DFT results

MACE-MPA-0 (machine-learned potential) predicts that SnHfO4 [Pnc2] has a formation energy per atom of -2.73 eV atom⁻¹.

PBE+D3(BJ) predicts that ordered In0.1Ga0.1Al0.8As [Cm] has a hole conductivity effective mass (directional harmonic mean) of 0.396 m_e.